First-principles data

## Al₂Co₅Zr (No. 166)
PBEsol results
remark: doubtful
volume: 12.2 Å³/atom